Simulation summary

According to HSE12s, ordered Ta₀.₅Nb₂.₅Co₂Cu (I4/mmm) (remark: doubtful: it includes the strain energy of another functional's geometry) has an energy of mixing from Ta3Co2Cu and Nb3Co2Cu in the P4/mmm structure of -7.238 meV/atom.